DFT results

Formula  Symmetry  Case  Functional  Relative coherence contribution to the lattice thermal conductivity at 300 K (BTE, machine-learned potential, mass of one element modified) [%]  Four-phonon scattering fraction for heat-carrying phonons at 300 K (BTE, MLIP, one element's mass changed) [%]  Phonon mean free path at 50% cumulative lattice thermal conductivity at 300 K (BTE, machine-learning potential, one element's mass changed) [nm]  κ<sub>L</sub> along a at 300 K (MLIP + BTE, one element's mass changed) [W m-1 K-1]  BTE-calculated LTC along the b axis at 300 K using a machine-learned force field with one element assigned a different mass [W m-1 K-1]  c-axis κ<sub>L</sub> at 300 K (MLIP, phonon BTE, one element's mass modified) [W m-1 K-1]
GaAlN<sub>2</sub>  I-42d, No. 122  temperature: 300, mass of: Al, mass: 65.4  Boltzmann equation in PET-MAD, on a structure that the potential relaxed and DFT didn't, with Al's mass set to 65.4  0.53  4.4  236.6  171.60  171.60  154.88
RhIr<sub>3</sub>S<sub>6</sub>  P-1, No. 2  temperature: 300, mass of: S, mass: 79.0  Boltzmann equation in PET-MAD, on a structure that the potential relaxed and DFT didn't, with S's mass set to 79  0.82  1.8  79.1  13.90  19.27  16.25